DFT-r2SCAN run on oxygen vacancy (V_O) in the vicinity of the β-Ga2O3(-201)/amorphous Al2O3 interface, 5.0 Å into the amorphous Al2O3 from interface 1, total charge +2, reaction: H in the O vacancy + H on a nearby anion → the vacancy + H2 (remark: one path at one site in one model; only H's modes are counted; not checked against measurements) finished: vibrational zero-point term in the forward activation barrier for ¹H = -0.099 eV, zero-point energy contribution to the forward reaction barrier for deuterium = -0.070 eV, zero-point energy correction to the reverse barrier for hydrogen = 0.030 eV, ZPVE correction to the reverse reaction barrier with D = 0.021 eV, ZPE correction to the reaction energy (H) = -0.129 eV, change in reaction energy due to zero-point energy, deuterated = -0.091 eV